DFT results

According to HSE06@PBE, the (010) facet of monoclinic SnGeTe2 (Cm, monoclinic) (d_slab = 6.4 Å) has a valence band maximum below the vacuum level of 4.65 eV. According to DFT (PBEsol), the (10-10) surface of Pb6SeTe5 (P-3m1) (11.7 Å film) has a valence band maximum below the vacuum level of 4.59 eV. At the HSEsol level, a neutral S monovacancy in a sheet of SnS2 (supercell size: 36 atoms) (remark: doubtful) shows a valence band maximum below the vacuum level of 6.40 eV. According to DFT (PBE), an atomically thin sheet of trigonal Pt4O4SeS3 (P3m1, trigonal) (number of layers: 1) (remark: doubtful) has a valence band maximum below the vacuum level of 5.30 eV. At the HSE06@PBE level, the (001) surface of ZrGeO4 (I41/a) (7.9 Å film) shows a valence band maximum below the vacuum level of 8.83 eV. At the DFT (PBEsol) level, the (0001) facet of hexagonal Na3Bi (P63/mmc, hexagonal) (d_slab = 4.8 Å) shows a valence band maximum below the vacuum level of 2.77 eV. At the HSE06@PBE level, the (100) facet of matlockite-type SrFBr (d_slab = 6.3 Å) shows a valence band maximum below the vacuum level of 6.33 eV. At the DFT (r2SCAN) level, an atomically thin sheet of SnMgO2 (remark: doubtful) shows a valence band maximum below the vacuum level of 5.78 eV.